Relaxed structures from a DFT study of these cases:
- H2 adsorbed on TiN(111), with a full layer of O in the places of the next N, and H on one O in three, carrying the product of O-H* + WCl5 → O-WCl4* + HCl
- the reaction WCl4* + H2 → WHCl3* + HCl on TiN(111), with a full layer of O in the places of the next N, and H on one O in three, carrying the product of O-H* + WCl5 → O-WCl4* + HCl

They can include metastable forms and reference structures, such as a clean host or a free molecule. Learned potentials proposed many of the starting structures, and made any amorphous part.

A slab (Cl4H5N36O24Ti48W, net moment 1.9 μB), relaxed in r2SCAN+rVV10 with the first 48 atoms held:
118
Lattice="10.3475 0 0 -5.1737 8.9612 0 0 0 27.5" pbc="T T F"
O 1.725 0 6
O 6.898 0 6
O -0.862 1.494 6
O 4.312 1.494 6
O 1.725 2.987 6
O 6.898 2.987 6
O -0.862 4.481 6
O 4.312 4.481 6
O -3.449 5.974 6
O 1.725 5.974 6
O -0.862 7.468 6
O 4.312 7.468 6
Ti 3.449 0 6.95
Ti 8.623 0 6.95
Ti 0.862 1.494 6.95
Ti 6.036 1.494 6.95
Ti -1.725 2.987 6.95
Ti 3.449 2.987 6.95
Ti 0.862 4.481 6.95
Ti 6.036 4.481 6.95
Ti -1.725 5.974 6.95
Ti 3.449 5.974 6.95
Ti -4.312 7.468 6.95
Ti 0.862 7.468 6.95
N 0 0 8.17
N 5.174 0 8.17
N 2.587 1.494 8.17
N 7.761 1.494 8.17
N 0 2.987 8.17
N 5.174 2.987 8.17
N -2.587 4.481 8.17
N 2.587 4.481 8.17
N 0 5.974 8.17
N 5.174 5.974 8.17
N -2.587 7.468 8.17
N 2.587 7.468 8.17
Ti 1.725 0 9.389
Ti 6.898 0 9.389
Ti -0.862 1.494 9.389
Ti 4.312 1.494 9.389
Ti 1.725 2.987 9.389
Ti 6.898 2.987 9.389
Ti -0.862 4.481 9.389
Ti 4.312 4.481 9.389
Ti -3.449 5.974 9.389
Ti 1.725 5.974 9.389
Ti -0.862 7.468 9.389
Ti 4.312 7.468 9.389
N 8.626 0.003 10.616
N 0.869 1.491 10.606
N 6.035 1.498 10.614
N 3.452 2.993 10.611
N 8.625 2.978 10.615
N 0.858 4.475 10.611
N 6.032 4.482 10.611
N -1.726 5.963 10.608
N 3.443 5.986 10.609
N -4.308 7.47 10.611
N 0.86 7.467 10.615
N -1.717 8.958 10.615
Ti 0.007 0.007 11.839
Ti 5.199 0.011 11.85
Ti 2.599 1.493 11.813
Ti 7.743 1.481 11.841
Ti 0.002 2.966 11.836
Ti 5.174 2.987 11.85
Ti 2.591 4.499 11.83
Ti 7.755 4.458 11.825
Ti -0.003 5.978 11.826
Ti 5.161 5.974 11.816
Ti -2.571 7.453 11.826
Ti 2.572 7.492 11.846
N 1.707 0.005 13.057
N -0.858 1.503 13.064
N 4.32 1.492 13.072
N 1.711 2.983 13.06
N 6.904 2.988 13.062
N -0.864 4.49 13.062
N 4.318 4.464 13.057
N -3.443 5.99 13.056
N 1.724 5.96 13.059
N -0.87 7.463 13.062
N 4.315 7.464 13.06
N 1.727 8.954 13.076
Ti 3.378 0.01 14.23
Ti 8.649 0.018 14.206
Ti 6.07 1.495 14.208
Ti 6.058 4.54 14.225
Ti 3.482 5.908 14.245
Ti 0.838 7.416 14.201
Ti 0.857 1.498 14.343
Ti -1.713 3.024 14.261
Ti 3.382 2.985 14.25
Ti 0.86 4.483 14.329
Ti -1.729 5.976 14.348
Ti 6.021 7.473 14.338
O 0.014 0.005 15.232
O 2.584 1.491 15.241
O 0.001 2.984 15.242
O -2.585 4.489 15.22
O 2.579 4.484 15.24
O -0.012 5.966 15.25
O 5.171 5.983 15.237
O -2.588 7.463 15.235
O 5.154 2.994 15.339
O 2.586 7.443 15.337
O -0.02 8.95 15.361
O 7.762 1.491 15.547
H 5.335 3.117 16.315
H 2.781 7.537 16.314
H -0.009 8.95 16.341
W 7.722 1.477 17.482
Cl 6.489 3.49 17.847
Cl 3.673 8.359 17.845
Cl 5.855 0.393 18.316
Cl -0.874 2.479 18.474
H 7.731 1.276 21.145
H 7.121 1.699 21.113

A slab (Cl4H5N36O24Ti48W, net moment 1.9 μB), relaxed in r2SCAN+rVV10 with the first 48 atoms held:
118
Lattice="10.3475 0 0 -5.1737 8.9612 0 0 0 27.5" pbc="T T F"
O 1.725 0 6
O 6.898 0 6
O -0.862 1.494 6
O 4.312 1.494 6
O 1.725 2.987 6
O 6.898 2.987 6
O -0.862 4.481 6
O 4.312 4.481 6
O -3.449 5.974 6
O 1.725 5.974 6
O -0.862 7.468 6
O 4.312 7.468 6
Ti 3.449 0 6.95
Ti 8.623 0 6.95
Ti 0.862 1.494 6.95
Ti 6.036 1.494 6.95
Ti -1.725 2.987 6.95
Ti 3.449 2.987 6.95
Ti 0.862 4.481 6.95
Ti 6.036 4.481 6.95
Ti -1.725 5.974 6.95
Ti 3.449 5.974 6.95
Ti -4.312 7.468 6.95
Ti 0.862 7.468 6.95
N 0 0 8.17
N 5.174 0 8.17
N 2.587 1.494 8.17
N 7.761 1.494 8.17
N 0 2.987 8.17
N 5.174 2.987 8.17
N -2.587 4.481 8.17
N 2.587 4.481 8.17
N 0 5.974 8.17
N 5.174 5.974 8.17
N -2.587 7.468 8.17
N 2.587 7.468 8.17
Ti 1.725 0 9.389
Ti 6.898 0 9.389
Ti -0.862 1.494 9.389
Ti 4.312 1.494 9.389
Ti 1.725 2.987 9.389
Ti 6.898 2.987 9.389
Ti -0.862 4.481 9.389
Ti 4.312 4.481 9.389
Ti -3.449 5.974 9.389
Ti 1.725 5.974 9.389
Ti -0.862 7.468 9.389
Ti 4.312 7.468 9.389
N 8.626 0.003 10.616
N 0.869 1.491 10.606
N 6.035 1.498 10.614
N 3.451 2.993 10.611
N 8.625 2.978 10.615
N 0.858 4.475 10.611
N 6.032 4.482 10.611
N -1.726 5.963 10.608
N 3.443 5.986 10.609
N -4.308 7.471 10.611
N 0.86 7.467 10.615
N -1.717 8.958 10.615
Ti 0.007 0.007 11.839
Ti 5.199 0.011 11.849
Ti 2.599 1.493 11.813
Ti 7.744 1.481 11.841
Ti 0.002 2.966 11.836
Ti 5.173 2.987 11.849
Ti 2.591 4.499 11.83
Ti 7.755 4.458 11.825
Ti -0.003 5.978 11.826
Ti 5.161 5.974 11.816
Ti -2.571 7.453 11.826
Ti 2.572 7.492 11.846
N 1.707 0.005 13.057
N -0.859 1.503 13.064
N 4.32 1.492 13.072
N 1.711 2.983 13.061
N 6.904 2.988 13.062
N -0.863 4.49 13.062
N 4.318 4.464 13.056
N -3.443 5.99 13.056
N 1.724 5.96 13.059
N -0.87 7.463 13.062
N 4.315 7.464 13.061
N 1.727 8.955 13.076
Ti 3.379 0.011 14.23
Ti 8.649 0.019 14.207
Ti 6.07 1.495 14.207
Ti 6.057 4.54 14.224
Ti 3.482 5.908 14.245
Ti 0.838 7.416 14.201
Ti 0.857 1.498 14.343
Ti -1.713 3.024 14.261
Ti 3.382 2.985 14.25
Ti 0.86 4.484 14.329
Ti -1.729 5.977 14.349
Ti 6.021 7.473 14.338
O 0.014 0.005 15.231
O 2.584 1.491 15.241
O 0.001 2.984 15.242
O -2.584 4.489 15.22
O 2.579 4.484 15.24
O -0.013 5.966 15.25
O 5.171 5.983 15.237
O -2.587 7.463 15.236
O 5.154 2.994 15.338
O 2.585 7.442 15.336
O -0.019 8.951 15.361
O 7.762 1.493 15.546
H 5.334 3.118 16.314
H 2.78 7.538 16.313
H -0.008 8.952 16.342
W 7.72 1.481 17.483
Cl 6.489 3.494 17.846
Cl 3.67 8.362 17.841
Cl 5.853 0.402 18.321
Cl -0.879 2.481 18.485
H 8.118 1.15 21.114
H 7.407 0.983 21.244

A slab (Cl4H3N36O24Ti48W, net moment 1.9 μB), relaxed in r2SCAN+rVV10 with the first 48 atoms held:
116
Lattice="10.3475 0 0 -5.1737 8.9612 0 0 0 27.5" pbc="T T F"
O 1.725 0 6
O 6.898 0 6
O -0.862 1.494 6
O 4.312 1.494 6
O 1.725 2.987 6
O 6.898 2.987 6
O -0.862 4.481 6
O 4.312 4.481 6
O -3.449 5.974 6
O 1.725 5.974 6
O -0.862 7.468 6
O 4.312 7.468 6
Ti 3.449 0 6.95
Ti 8.623 0 6.95
Ti 0.862 1.494 6.95
Ti 6.036 1.494 6.95
Ti -1.725 2.987 6.95
Ti 3.449 2.987 6.95
Ti 0.862 4.481 6.95
Ti 6.036 4.481 6.95
Ti -1.725 5.974 6.95
Ti 3.449 5.974 6.95
Ti -4.312 7.468 6.95
Ti 0.862 7.468 6.95
N 0 0 8.17
N 5.174 0 8.17
N 2.587 1.494 8.17
N 7.761 1.494 8.17
N 0 2.987 8.17
N 5.174 2.987 8.17
N -2.587 4.481 8.17
N 2.587 4.481 8.17
N 0 5.974 8.17
N 5.174 5.974 8.17
N -2.587 7.468 8.17
N 2.587 7.468 8.17
Ti 1.725 0 9.389
Ti 6.898 0 9.389
Ti -0.862 1.494 9.389
Ti 4.312 1.494 9.389
Ti 1.725 2.987 9.389
Ti 6.898 2.987 9.389
Ti -0.862 4.481 9.389
Ti 4.312 4.481 9.389
Ti -3.449 5.974 9.389
Ti 1.725 5.974 9.389
Ti -0.862 7.468 9.389
Ti 4.312 7.468 9.389
N 8.626 0.003 10.616
N 0.869 1.491 10.606
N 6.035 1.498 10.614
N 3.451 2.993 10.611
N 8.625 2.978 10.615
N 0.858 4.475 10.611
N 6.032 4.482 10.611
N -1.726 5.964 10.608
N 3.443 5.986 10.609
N -4.308 7.471 10.61
N 0.86 7.467 10.614
N -1.717 8.958 10.616
Ti 0.007 0.007 11.839
Ti 5.199 0.011 11.85
Ti 2.599 1.493 11.813
Ti 7.744 1.481 11.841
Ti 0.002 2.966 11.837
Ti 5.173 2.987 11.849
Ti 2.591 4.498 11.83
Ti 7.756 4.458 11.825
Ti -0.002 5.979 11.825
Ti 5.161 5.974 11.815
Ti -2.572 7.453 11.826
Ti 2.572 7.493 11.846
N 1.707 0.005 13.057
N -0.859 1.503 13.064
N 4.32 1.491 13.072
N 1.711 2.983 13.061
N 6.904 2.988 13.061
N -0.863 4.49 13.062
N 4.318 4.464 13.056
N -3.444 5.99 13.055
N 1.723 5.96 13.059
N -0.87 7.463 13.062
N 4.315 7.464 13.061
N 1.727 8.954 13.076
Ti 3.378 0.01 14.23
Ti 8.649 0.019 14.207
Ti 6.072 1.496 14.207
Ti 6.058 4.54 14.225
Ti 3.481 5.907 14.245
Ti 0.838 7.415 14.201
Ti 0.857 1.498 14.343
Ti -1.714 3.023 14.262
Ti 3.382 2.985 14.25
Ti 0.859 4.482 14.329
Ti -1.729 5.976 14.346
Ti 6.022 7.473 14.338
O 0.014 0.004 15.231
O 2.584 1.491 15.241
O 0 2.983 15.245
O -2.585 4.489 15.219
O 2.579 4.484 15.239
O -0.012 5.966 15.249
O 5.171 5.983 15.237
O -2.587 7.463 15.235
O 5.154 2.993 15.337
O 2.585 7.441 15.334
O -0.019 8.951 15.364
O 7.762 1.494 15.546
H 5.339 3.119 16.313
H 2.784 7.536 16.312
H -0.013 8.947 16.343
W 7.722 1.472 17.486
Cl 6.493 3.493 17.832
Cl 3.674 8.348 17.832
Cl 5.865 0.4 18.34
Cl -0.905 2.45 18.551

A slab (Cl3H4N36O24Ti48W, net moment 2 μB), relaxed in r2SCAN+rVV10 with the first 48 atoms held:
116
Lattice="10.3475 0 0 -5.1737 8.9612 0 0 0 27.5" pbc="T T F"
O 1.725 0 6
O 6.898 0 6
O -0.862 1.494 6
O 4.312 1.494 6
O 1.725 2.987 6
O 6.898 2.987 6
O -0.862 4.481 6
O 4.312 4.481 6
O -3.449 5.974 6
O 1.725 5.974 6
O -0.862 7.468 6
O 4.312 7.468 6
Ti 3.449 0 6.95
Ti 8.623 0 6.95
Ti 0.862 1.494 6.95
Ti 6.036 1.494 6.95
Ti -1.725 2.987 6.95
Ti 3.449 2.987 6.95
Ti 0.862 4.481 6.95
Ti 6.036 4.481 6.95
Ti -1.725 5.974 6.95
Ti 3.449 5.974 6.95
Ti -4.312 7.468 6.95
Ti 0.862 7.468 6.95
N 0 0 8.17
N 5.174 0 8.17
N 2.587 1.494 8.17
N 7.761 1.494 8.17
N 0 2.987 8.17
N 5.174 2.987 8.17
N -2.587 4.481 8.17
N 2.587 4.481 8.17
N 0 5.974 8.17
N 5.174 5.974 8.17
N -2.587 7.468 8.17
N 2.587 7.468 8.17
Ti 1.725 0 9.389
Ti 6.898 0 9.389
Ti -0.862 1.494 9.389
Ti 4.312 1.494 9.389
Ti 1.725 2.987 9.389
Ti 6.898 2.987 9.389
Ti -0.862 4.481 9.389
Ti 4.312 4.481 9.389
Ti -3.449 5.974 9.389
Ti 1.725 5.974 9.389
Ti -0.862 7.468 9.389
Ti 4.312 7.468 9.389
N 8.627 0.003 10.614
N 0.868 1.49 10.61
N 6.035 1.498 10.614
N 3.451 2.991 10.612
N 8.626 2.98 10.613
N 0.859 4.475 10.61
N 6.032 4.481 10.611
N -1.727 5.965 10.608
N 3.445 5.984 10.61
N -4.309 7.468 10.61
N 0.861 7.47 10.613
N -1.72 8.958 10.614
Ti 5.191 0.012 11.843
Ti 2.602 1.49 11.824
Ti 7.748 1.482 11.849
Ti 0.005 2.972 11.834
Ti 5.171 2.988 11.849
Ti 2.589 4.496 11.831
Ti 7.756 4.462 11.822
Ti 0 5.98 11.819
Ti 5.162 5.971 11.822
Ti -2.575 7.454 11.833
Ti 2.575 7.489 11.836
Ti -5.168 8.959 11.839
N 1.706 0.003 13.06
N -0.86 1.504 13.064
N 4.316 1.489 13.079
N 1.712 2.985 13.059
N 6.907 2.989 13.064
N -0.862 4.494 13.062
N 4.319 4.461 13.058
N -3.443 5.988 13.055
N 1.727 5.96 13.053
N -0.873 7.466 13.057
N 4.311 7.463 13.068
N 1.733 8.953 13.073
Ti 3.37 0.013 14.241
Ti 8.645 0.057 14.24
Ti 6.095 1.49 14.212
Ti 3.375 2.982 14.245
Ti 6.071 4.544 14.224
Ti 3.498 5.905 14.24
Ti 0.834 7.416 14.174
Ti 0.852 1.495 14.322
Ti 8.615 2.992 14.289
Ti 0.858 4.484 14.326
Ti -1.722 5.97 14.331
Ti 6.026 7.474 14.329
O 0.001 3 15.232
O -2.584 4.484 15.241
O 2.579 4.489 15.243
O 5.175 5.975 15.247
O -2.584 7.46 15.241
O 5.174 8.952 15.249
O 2.582 1.493 15.252
O -0.001 5.976 15.252
O 2.59 7.445 15.349
O 7.76 1.497 15.392
O 5.166 2.998 15.352
O -0.013 8.946 15.367
H 5.294 3.096 16.314
H 2.508 7.464 16.317
H 0.051 8.854 16.33
W 7.813 1.549 17.881
Cl -0.316 1.65 17.945
Cl 6.557 3.423 18.037
Cl 1.581 8.49 18.068
H 7.809 1.539 19.55
